WMo3O12 (space group Pm), +0.75% uniaxial strain along [100]
functional: rVV10
harmonic mean of the directional hole effective masses: 1.779 m_0
strain energy: 0.365 meV/atom
stress along the uniaxial loading direction (positive for tension): 1.097 GPa

ordered In0.5Ga0.5S (space group I222, orthorhombic)
functional: DFT-PBE
remark: doubtful: the gap is so narrow that the bands may be inverted
harmonic mean of the directional hole effective masses: 0.545 m_0

lead silicide (PbSi9) (space group I-4, tetragonal)
functional: DFT-PBEsol
harmonic mean of the directional hole effective masses: 0.196 m_0

cubic Li3Bi, -1.5% uniaxial strain along [111]
functional: PBE+D3(BJ)
harmonic mean of the directional hole effective masses: 0.181 m_0
strain energy: 1.309 meV/atom
stress along the uniaxial loading direction (positive for tension): -1.557 GPa

ordered K0.5Li0.5Ta0.5Nb0.5O3 (space group C2, monoclinic)
functional: optB88-vdW
harmonic mean of the directional hole effective masses: 1.512 m_0

GeSi2O6 (space group C222, orthorhombic), at 3 GPa
functional: PBE+D3(BJ)
remark: doubtful
harmonic mean of the directional hole effective masses: 2.656 m_0

In3Al5N8 (space group P3m1), +2.25% shear strain between [1-100] and [0001]
functional: DFT-PBEsol
harmonic mean of the directional hole effective masses: 0.596 m_0
strain energy: 1.294 meV/atom
τ: 1.499 GPa

ordered W0.5Mo0.5S0.75Te1.25 (space group Pm, monoclinic), +0.75% uniaxial strain along [100]
functional: PBE+D3(BJ)
harmonic mean of the directional hole effective masses: 2.049 m_0
strain energy: 0.520 meV/atom
stress along the uniaxial loading direction (positive for tension): 1.133 GPa

ordered Zr0.5Ti0.5O2 (space group Pc, monoclinic), -2.4% biaxial strain in the (010) plane
functional: DFT (LDA)
harmonic mean of the directional hole effective masses: 2.050 m_0
strain energy: 12.78 meV/atom
mean in-plane stress (negative in compression): -7.834 GPa

CuAlGeSe4 (space group I-4, tetragonal), -1% biaxial strain in the (100) plane
functional: DFT-PBEsol
harmonic mean of the directional hole effective masses: 0.270 m_0
strain energy: 1.034 meV/atom
mean in-plane stress (negative in compression): -0.704 GPa

MgGeO3 (space group Cm), +0.5% uniaxial strain along [100]
functional: DFT-PBEsol
remark: doubtful: the gap is so narrow that the bands may be inverted
harmonic mean of the directional hole effective masses: 3.827 m_0

hafnium tin oxide (HfSnO4) (space group I4_1/a, tetragonal), at 4 GPa
functional: MS2
harmonic mean of the directional hole effective masses: 1.897 m_0